Simulation summary

[r2SCAN] trigonal Al6Be8Mg3GeSiN16 [P3m1]: electron mass in the lightest direction = 0.44 mₑ, electron mass in the heaviest direction = 3.24 mₑ, density-of-states mass of the electrons = 0.92 mₑ, electrons' distance to the next band at their edge = 0.37 eV, electrons' least distance to the next band, among the states near their edge = 0.18 eV, distance from the electrons' edge to the other spin's = 0.00 eV
[G0W0 from r2SCAN] Zn2As2O7 [C2/c]: least direct gap by G0W0 from r2SCAN = 5.09 eV, excess of the least direct gap over the band gap by G0W0 from r2SCAN = 0.00 eV
[a learned potential (on structures that it relaxed and DFT didn't)] rhombohedral AlMg2BiO6 [R3], ion: Cu, by: interstitial, directions: 1: migration barrier for interstitial Cu along the easiest path, by a learned potential = 0.99 eV
[r2SCAN] orthorhombic ZrSb2 [Pnma]: bulk modulus = 91 GPa